Computed values

DFT (r2SCAN) gives the (110) surface of Sr6Mg23 (Fm-3m) (ending in Sr2Mg11 over 2 Mg and, on the other side, ending in 2 Mg over 2 Sr) an avg. surface energy γ$_s$ of 0.69 J/m^2 and a directionally averaged mean tensile surface stress f of 0.3 N/m.
hybrid DFT (HSE06) predicts that Pt on Si's site next to a vacancy of Si in diamond cubic Si (Fd-3m) has a pair binding energy (Fermi energy at the valence band edge, > 0 is attractive) of 1.90 eV, a pair binding energy (Fermi energy at mid-gap, > 0 is attractive) of 3.72 eV and a pair binding energy (neutral pair from neutral constituents, > 0 is attractive) of 2.58 eV.
hybrid DFT (HSE06) gives C migration by the vacancy mechanism in Ga2O3 (C2/m) (β-phase, on O's site, paired with a vacancy of O, charge 0) an energy barrier for migration along [0 1 0] of 2.70 eV and a highest solute-jump saddle-point energy E$_{sp}$ of 2.19 eV.
hybrid DFT (HSE06) predicts that Re on W's site in ZnWN2 (P63/mmc) (remark: further charges may be stable) has a (+/0) defect level above the top of the valence band of 0.96 eV and a donor ionization energy (+/0) of 0.00 eV.
r2SCAN with HSE06 band edges predicts that a Ga-site vacancy in GaSr$_2$BaO$_4$F (I4/mcm, No. 140) has a ZPL energy for electron capture by the -2 charge state of 3.07 eV, a relaxation energy for electron capture in charge state -2 of 1.12 eV, an average phonon energy ⟨ħω⟩ for electron trapping at a defect of charge -2 of 44 meV, a Huang–Rhys factor (lower bound) for electron capture in the -2 charge state of 25.5, a classical CC-diagram barrier to nonradiative electron trapping by a defect of charge -2 of 0.85 eV and a free-to-bound emission peak (radiative electron capture, initial q = -2) of 1.95 eV.
DFT (r2SCAN) predicts that an ilmenite SnZnO$_3$(10$\bar{1}$7) slab (outermost layer O, subsurface ZnO and SnO) has a surface energy γ of 0.87 J/m^2.
DFT (r2SCAN) predicts that an Au$_3$Zr(0 1 0) slab (Pmmn, No. 59) (outermost layer 2 Au, subsurface ZrAu and, on the other side, outermost layer ZrAu, subsurface 2 Au) has an avg. surface energy γ$_s$ of 1.50 J/m^2 and a directionally averaged mean tensile surface stress f of 0.7 N/m.
r2SCAN with HSE06 band edges predicts that a N-site vacancy in Mg$_2$GeSiN$_4$ (Pmn2$_1$, No. 31) (2a site (0, 0.64, 0.65), most favorable growth conditions for the defect) (remark: further charges may be stable) has a formation energy for E$_F$ in the middle of the band gap of 2.15 eV.
r2SCAN with HSE06 band edges predicts that a Tb-on-Cu antisite defect in SnCuTb$_3$S$_7$ (P6$_3$, No. 173) has a non-4f unpaired-electron count for net charge +2 of 0.00, a non-4f unpaired-electron count for net charge +1 of 1 and a non-4f unpaired-electron count for net charge 0 of 0.00.
r2SCAN+U+rVV10 predicts that Fe(OH)Br (C2/m) has a magnetic moment of 0.00 μB/atom.
r2SCAN+rVV10 gives a ZrS$_3$(1 3 0) slab (Cmcm, No. 63) (outermost layer S, subsurface S and ZrS) a displacement of surface sulfur atoms away from the middle of the slab of 0.03 Å.
r2SCAN with HSE06 band edges gives Ge at the P position in KSi$_2$P$_3$ (C2/c, No. 15) (Wyckoff position 8f (0.13, 0.19, 0.32), at the chemical potential limit most favorable to the defect) an E$_f$(q = +1, E$_F$ = E$_{VBM}$) of 0.79 eV, an E$_f$(q = 0, E$_F$ = E$_{VBM}$) of 1.18 eV and an E$_f$(q = -1, E$_F$ = E$_{VBM}$) of 2.16 eV.